Computed values

Q: What does r2SCAN give for a neutral Zr monovacancy (site 2 of 5) in HfZn3Zr12 (P4/mmm, No. 123) (calculated in a cell of 32 atoms)?
A: The mean outward shift of the defect site's first shell of neighbours is -0.077 Å and the largest shift of a host atom is 0.162 Å.